Simulation summary

crystal; system; functional; remark; log10 of the equilibrium fractional coverage by the intact molecule, ignoring reactions (250 °C)
amorphous Al2O3 surface with an OH density of 7.2 nm⁻²; MoO2Br2 adsorbed, 1.11 nm² supercell, gas pressure 10 Pa; transition-state theory on rev-vdW-DF2//r2SCAN+rVV10; "not checked against measurements; includes a surface proton's move; one patch of a glass that a learned potential made; the slab has a lower form"; -1.9
amorphous HfO2 surface with an OH density of 6.7 nm⁻²; "tricarbonyl(trimethylenemethane)ruthenium adsorbed on a full inhibitor layer of bis(dimethylamino)dimethylsilane (bound by SiMe2(NMe2)2 + H* → SiC4H12N* + C2H7N; 1.7 per nm²), 1.19 nm² supercell, gas pressure 10 Pa"; transition-state theory on HSE06-D3(BJ)//r2SCAN+rVV10; "not checked against measurements; one patch of a glass that a learned potential made; with estimated vibrations"; -8.6
amorphous SiO2 surface with an OH density of 4.1 nm⁻²; "(1,3-cyclohexadiene)(p-cymene)ruthenium adsorbed on a full inhibitor layer of (dimethylamino)trimethylsilane (bound by SiMe3(NMe2) + H* → SiC3H9* + C2H7N; 2.8 per nm²), less one molecule per cell,, 1.45 nm² supercell, gas pressure 10 Pa"; transition-state theory on rev-vdW-DF2//r2SCAN+rVV10; "not checked against measurements; one patch of a glass that a learned potential made; the slab has a lower form; with estimated vibrations"; -8.3
clean ruthenium (0001) surface; "HfCl4 adsorbed on a full inhibitor layer of C6H6 (bound by C6H6 → C6H6*; 2.5 per nm²), less one molecule per cell,, 1.57 nm² supercell, gas pressure 10 Pa"; transition-state theory on r2SCAN+rVV10; "not checked against measurements; the inhibitors move aside, over an unknown barrier; with estimated vibrations"; 0.0
bare Cu(111); "(cyclopentadienyl)tris(dimethylamido)hafnium adsorbed on a full inhibitor layer of iodoethane (bound by EtI → C2H5* + I*; 2.7 per nm²), 1.48 nm² cell, gas at 10 Pa"; transition-state theory on optB88-vdW//r2SCAN+rVV10; "not checked against measurements; with estimated vibrations"; -6.9
a-Si3N4 with an areal density of 4.3 per nm² for NH2 and 4.3 per nm² for NH; "Mo(CO)6 adsorbed on a full inhibitor layer of CF3COOH (bound by CF3COOH + NH2* → C2O2F3* + NH3; 3.4 per nm²), less one molecule per cell,, 1.16 nm² supercell, gas pressure 10 Pa"; transition-state theory on rev-vdW-DF2//r2SCAN+rVV10; "not checked against measurements; one patch of a glass that a learned potential made; the slab has a lower form; with estimated vibrations"; -8.3
bare (100) face of TiN; "tricarbonyl(trimethylenemethane)ruthenium adsorbed on a full inhibitor layer of ethanol (bound by EtOH → C2H5O* + ½ H2; 6.7 per nm²), less one molecule per cell,, 1.78 nm² supercell, gas pressure 10 Pa"; transition-state theory on r2SCAN+rVV10; "not checked against measurements; with estimated vibrations"; -8.7
Cu2O(100) with 5.6 bridging OH per nm² (a model of copper's native oxide), carrying the product of Ru(EtCp)2 → C14H17Ru* + H* (by C-H scission, and then H2O leaves to the gas, taking the surface's OH with it); H2 adsorbed, 1.43 nm² cell, gas at 10 Pa; transition-state theory on r2SCAN+rVV10; "not checked against measurements; the precursor's own reaction is doubtful; the reference surface relaxed to a lower form"; -7.9
clean molybdenum (110) surface; "bis(tert-butylimido)bis(dimethylamido)molybdenum adsorbed on a full inhibitor layer of acetic acid (bound by AcOH → C2H3O* + O* + ½ H2; 3.9 per nm²), 1.54 nm² supercell, gas pressure 10 Pa"; transition-state theory on r2SCAN+rVV10; "not checked against measurements; with estimated vibrations"; -6.9
m-ZrO2(-111) hydroxylated with 4.5 bridging OH nm⁻²; "tricarbonyl(trimethylenemethane)ruthenium adsorbed on a full inhibitor layer of trimethoxy(propyl)silane (bound by Si(nPr)(OMe)3 + H* → SiC5H13O2* + CH4O; 2.3 per nm²), 1.33 nm² supercell, gas pressure 10 Pa"; transition-state theory on HSE06-D3(BJ)//r2SCAN+rVV10; "not checked against measurements; with estimated vibrations"; -8.9
amorphous Ta2O5 surface with an OH density of 4.7 nm⁻²; bis(acetylacetonato)dicarbonylruthenium adsorbed, 1.27 nm² supercell, gas pressure 10 Pa; transition-state theory on HSE06-D3(BJ)//r2SCAN+rVV10; "not checked against measurements; crowded by its periodic images; one patch of a glass that a learned potential made; the slab has a lower form"; -0.2
amorphous TiO2 surface with an OH density of 4.1 nm⁻²; (2,4-dimethylpentadienyl)(ethylcyclopentadienyl)ruthenium adsorbed, 1.46 nm² supercell, gas pressure 10 Pa; transition-state theory on rev-vdW-DF2//r2SCAN+rVV10; "not checked against measurements; one patch of a glass that a learned potential made"; -2.8